DFT results

crystal  symmetry  case  theory  result
AgTi₃  P6₃/mmc  -  SCAN+rVV10  enthalpy of formation 0.05 eV atom⁻¹
Al₄In₂N₃As₃  P3m1  -  GGA-PBEsol  DOS within ~0.4 eV of EF 0.081 states/eV per atom; Voigt–Reuss–Hill shear modulus 36.26 GPa; E_Hill 96.54 GPa; elastic stiffness coefficient c11 139.5 GPa; elastic stiffness coefficient c12 76.61 GPa; elastic stiffness coefficient c13 60.95 GPa
AgPd₂Hf  I4/mmm  -  GGA-PBEsol  ΘD (elastic) 315.5 K
In₂SrI₄  C2/m  at p = 1 GPa  HSE  mean atomic volume 41.6 Å3/atom
Sc₃Se  Cmcm  -  r²SCAN  enthalpy of formation -0.91 eV atom⁻¹
CsKSb2O4  C2  -  GGA-PBEsol  total (electronic + ionic) dielectric constant 9.4
Ga₂Sc₆N  Fm3̄m  -0.5% equibiaxial strain in (001)  SCAN  calculated Eg 0.00 eV
hafnium germanate  I4₁/amd  -  GGA-PBEsol  mean high-frequency relative permittivity 4.350; mean long-wavelength refractive index 2.086
LiCsTeBrCl₅  P1  -  DFT-LDA  enthalpy of formation -1.37 eV atom⁻¹
SrO3  Aea2  +1.5% shear strain between [100] and [010]  GGA-PBEsol  E_strain 0.313 meV/atom; shear stress 0.476 GPa
BaGe2Si2  P-3m1  -  HSE  DOS within ~0.2 eV of EF 0.239 states/eV per atom
Al₄In₄NAs₇  R3m  -  GAM  mean atomic volume 25.4 Å3/atom
Mg4Au4AlGa3  P-43m  -  r²SCAN  density ρ 7.835 g/cm³; mean nearest-neighbour distance 2.672 Å; cell parameter a 6.194 Å; average distance from Ga to its 4 nearest neighbors 2.693 Å; average distance from Al to its 4 nearest neighbors 2.651 Å
Nb₅Ti  P6̄m2  -  GGA-PBEsol  enthalpy of formation 0.18 eV atom⁻¹
CdHgC₄N₄S₄  I4̄  -  DFT-LDA  mean atomic volume 17.9 Å3/atom
RbLaSnBr6  P312  -1% biaxial strain in the (11-20) plane  GGA-PBEsol  softest optical mode frequency at q = 0 (negative if unstable) 12.45 cm^-1; mean high-frequency relative permittivity 3.467; mean long-wavelength refractive index 1.862